First-principles data

Within r2SCAN, SrHfO3 in Pnma is found to have an incompressibility of 167 GPa.
CoBe2 in P6/mmm (no spin) was studied in r2SCAN, where its cell volume per atom equals 8 Å³/atom.
Within r2SCAN, NaLaReTcO<sub>6</sub> in R3, #146 is found to have a maximum on-site magnetic moment of 1.40 μ_B and a spontaneous magnetization of 0.00 T.
IrWSe5 in P21 was studied in r2SCAN+rVV10, where its cell volume per atom equals 21 Å³/atom.
iron monosilicide in Pm-3m, #221 was studied in r2SCAN, where its cell volume per atom equals 10 Å³/atom.
Within r2SCAN, Ti3B2 in Cmmm (remark: the magnetic order is undecided) is found to have a net magnetic moment μ of 0.0 μ_B/atom.
BaW<sub>2</sub>O<sub>6</sub> in C2/m, #12 was studied in r2SCAN+U, where its formation energy from the elements equals -2.5 eV/atom.
Within r2SCAN+rVV10, Fe<sub>2</sub>AlSb in R-3m, #166 is found to have a D<sub>calc</sub> of 6.41 g/cm³, an energy relative to competing phases of 45 meV atom⁻¹, an energy of cohesion of 4.22 eV/atom and an electronic density of states at the Fermi level N(E<sub>F</sub>) of 0.37 per eV per atom.
calcium hexafluorotitanate in Fm-3m, #225 was studied in HSE06, where its calculated bandgap equals 7.1 eV.
K<sub>2</sub>MgMn<sub>2</sub>P<sub>2</sub>F<sub>2</sub>(103) in I4/mmm, #139 was studied in r2SCAN, where its surface energy γ equals 0.7 J m-2.
TiIrF5 in Cm was studied in r2SCAN+U, where its D<sub>calc</sub> equals 4.53 g/cm³.
InC in Immm, #71 was studied in r2SCAN+rVV10, where its D<sub>calc</sub> equals 5.64 g/cm³, its energy relative to competing phases equals 805 meV atom⁻¹, its energy of cohesion equals 4.37 eV/atom and its electronic density of states at the Fermi level N(E<sub>F</sub>) equals 0.20 per eV per atom.